compound & symmetry & system & method & remark & result \\
\hline
Co3NiSi8 & I4/mmm & neutral O interstitial, 24-atom cell & DFT (LDA) & - & density of states within about 0.4 eV of the Fermi level 0.208 states/eV per atom \\
SrRuO3 & Imma & N substituting for O (5-fold site), 1 in 18 & DFT (r2SCAN) & - & density of states within about 0.4 eV of the Fermi level 0.293 states/eV per atom; spin polarisation near the Fermi level -74.58 %; net spin moment of the cell 9 μB; largest spin moment on one atom 1.151 μB \\
ordered Sn$_{0.25}$Ge$_{0.75}$ & P3m1 & Bi$_\text{Ge}$ (next to 1 Ge and 3 Sn), 1 out of 27 & DFT (PBEsol) & - & density of states within about 0.4 eV of the Fermi level 0.171 states/eV per atom \\
ordered Ta$_{0.25}$Nb$_{0.75}$Se$_{2}$ & P2/m & Sb$_\text{Nb}$ (site 1 of 2), 1 out of 6 & DFT (PBE) & - & density of states within about 0.4 eV of the Fermi level 0.525 states/eV per atom \\
NaGe5 & P-421m & In substituting for Ge (7-fold site), 10% In & LAK & doubtful & density of states within about 0.4 eV of the Fermi level 0.212 states/eV per atom \\
Ta$_{2}$NbN$_{3}$ & P$\bar{6}$ & neutral Nb$_\text{Ta}$ (6-fold site), supercell size: 36 atoms & revPBE & - & density of states within about 0.4 eV of the Fermi level 0.123 states/eV per atom \\
TaSn$_{2}$S$_{6}$ & P$\bar{3}$m1 & - & PBE+D3(BJ) & - & density of states within about 0.4 eV of the Fermi level 0.210 states/eV per atom \\
Sr$_{2}$TiNbO$_{6}$ & P4/mmm & - & DFT (LDA) & - & density of states within about 0.4 eV of the Fermi level 0.211 states/eV per atom \\
ordered ZrS$_{0.5}$SeTe$_{0.5}$ & P3m1 & Bi$_\text{Te}$ (site 2 of 2), 1 out of 8 & DFT (LDA) & - & density of states within about 0.4 eV of the Fermi level 0.511 states/eV per atom \\
Ti$_{2}$CS & P6$_{3}$/mmc & neutral C$_\text{i}$, supercell size: 32 atoms & SCAN & - & density of states within about 0.4 eV of the Fermi level 0.332 states/eV per atom \\
ordered Ta$_{0.75}$Nb$_{0.25}$C & Pm$\bar{3}$m & W$_\text{Nb}$, 1 out of 4 & DFT (PBE) & - & density of states within about 0.4 eV of the Fermi level 0.331 states/eV per atom \\
TaS$_{2}$ & R$\bar{3}$m & Se$_\text{S}$ (site 1 of 2), 1 out of 16 & PBE+D3(BJ) & - & density of states within about 0.4 eV of the Fermi level 0.437 states/eV per atom \\
Li$_{9}$Al$_{4}$ & P$\bar{1}$ & Ga$_\text{Al}$ (site 1 of 2), 1 out of 8 & DFT (PBE) & - & density of states within about 0.4 eV of the Fermi level 0.258 states/eV per atom \\
Hf$_{3}$ZrTi$_{2}$N$_{6}$ & P$\bar{1}$ & neutral Ti$_\text{Hf}$ (site 1 of 2), supercell size: 24 atoms & r2SCAN+SOC & - & density of states within about 0.4 eV of the Fermi level 0.384 states/eV per atom \\
rock-salt HfN & Fm-3m & neutral N vacancy, 32-atom cell & DFT (r2SCAN) & - & density of states within about 0.4 eV of the Fermi level 0.304 states/eV per atom \\
Zr$_{2}$Fe & I4/mcm & neutral Zr$_\text{i}$, supercell size: 24 atoms & r2SCAN+SOC & - & density of states within about 0.4 eV of the Fermi level 0.948 states/eV per atom \\
Nb5Se4 & I4/m & neutral Nb-on-Se antisite, 27-atom cell & DFT (PBEsol) & - & density of states within about 0.4 eV of the Fermi level 0.555 states/eV per atom \\
Pb2Si4C5Ge & Cm & - & DFT (PBE) & - & density of states within about 0.4 eV of the Fermi level 0.076 states/eV per atom \\
Hf3CN2 & I4/mmm & neutral Hf vacancy (next to 4 C and 2 N), 30-atom cell & DFT (PBE) & - & density of states within about 0.4 eV of the Fermi level 0.228 states/eV per atom \\
t-PtBi$_{2}$ & - & - & WC & - & density of states within about 0.4 eV of the Fermi level 0.412 states/eV per atom \\
cubic perovskite SrTaO$_{3}$ & Pm$\bar{3}$m & neutral Sr$_\text{Ta}$, supercell size: 40 atoms & DFT (PBEsol) & doubtful & density of states within about 0.4 eV of the Fermi level 0.217 states/eV per atom \\
Th & Fm-3m & - & DFT (PBEsol) & - & density of states within about 0.4 eV of the Fermi level 1.320 states/eV per atom \\
Li$_{4}$Au$_{2}$GaPb & R3m & In$_\text{Pb}$, 1 out of 4 & RPBE+D3 & - & density of states within about 0.4 eV of the Fermi level 0.290 states/eV per atom \\
W$_{3}$Ge$_{2}$Si$_{4}$ & Fmm2 & - & DFT (PBE) & - & density of states within about 0.4 eV of the Fermi level 0.187 states/eV per atom \\